Simulation summary

## amorphous SiO2 with 4.1 OH/nm², functionalized by O-H* + WF6 → O-WF5* + HF, H2 adsorbed, 1.45 nm² supercell
r²SCAN+rVV10 results
remark: not checked against measurements; one patch of a glass that a learned potential made; the reference surface relaxed to a lower form; the slab has a lower form
molecular adsorption energy (negative if bound): -0.05 eV

## OH/NH-covered β-Si3N4(0001), with 6.0 OH nm⁻² and 6.0 NH nm⁻², dicarbonyl(cyclopentadienyl)(ethyl)ruthenium adsorbed, 1.50 nm² supercell
rev-vdW-DF2//r²SCAN+rVV10 results
remark: not checked against measurements; the slab has a lower form
molecular adsorption energy (negative if bound): -0.57 eV

## TiN(100) (clean surface), tetrakis(dimethylamido)hafnium adsorbed on a full inhibitor layer of bis(dimethylamino)dimethylsilane (bound by SiMe2(NMe2)2 → SiC4H12N* + C2H6N*; 1.1 per nm²), less one molecule per cell,, 1.78 nm² supercell
r²SCAN+rVV10 results
remark: not checked against measurements
molecular adsorption energy (negative if bound): -3.07 eV

## clean (110) facet of W, MoCl5 adsorbed on a full inhibitor layer of 1,3-dimethylimidazol-2-ylidene (bound by IMe → C5H7N2* + ½ H2; 3.4 per nm²), 1.48 nm² supercell
rev-vdW-DF2//r²SCAN+rVV10 results
remark: not checked against measurements
molecular adsorption energy (negative if bound): -2.54 eV

## clean (0001) facet of Ru, tetrakis(dimethylamido)zirconium adsorbed, 1.01 nm² supercell
RPBE//r²SCAN+rVV10 results
remark: not checked against measurements; crowded by its periodic images
molecular adsorption energy (negative if bound): 0.26 eV

## clean (0001) facet of Co, bis(cyclopentadienyl)cobalt adsorbed on a full inhibitor layer of aniline (bound by aniline → C6H6N* + ½ H2; 2.0 per nm²), less one molecule per cell,, 1.47 nm² supercell
r²SCAN+rVV10 results
remark: not checked against measurements
molecular adsorption energy (negative if bound): -1.02 eV

## bare Cu(111), HfCl4 adsorbed on a full inhibitor layer of trichloro(propyl)silane (bound by Si(nPr)Cl3 → SiC3H7Cl2* + Cl*; 2.0 per nm²), 1.48 nm² cell
r²SCAN+rVV10 results
remark: not checked against measurements; the adsorbed precursor has a lower state, perhaps behind a barrier
molecular adsorption energy (negative if bound): -0.45 eV

## amorphous Al2O3 with 7.2 OH per 100 Å² of surface, (benzene)(1,3-cyclohexadiene)ruthenium adsorbed, 1.11 nm² supercell
ωB97M-V//r²SCAN+rVV10 results
remark: not checked against measurements; includes a surface proton's move; one patch of a glass that a learned potential made; the slab has a lower form
molecular adsorption energy (negative if bound): -1.08 eV